Calculations on Co4Cu(110) (space group #87) (11.7 Å thick film) with PBEsol yield a magnetic moment of 1.36 μB per atom. Calculations on CoPtNi2Al4(110) (space group #99) (4.1 Å thick film) with PBEsol yield a magnetic moment of 0.12 μB per atom. With mBEEF, we obtain for Ir3Co (space group #139) a magnetic moment of 0.58 μB per atom. With PBEsol, we obtain for FeCo6Ga3(010) (space group #11) (8.0 Å thick film) a magnetic moment of 0.96 μB per atom.